Compound	Symmetry	Method	G_Hill [GPa]	Modulus of elasticity (Hill average) [GPa]	c11 [GPa]	c12 [GPa]	c13 [GPa]	c33 [GPa]
Zn3HgS3Te	P3m1	PBEsol	23.47	62.63	92.10	48.40	41.66	121.7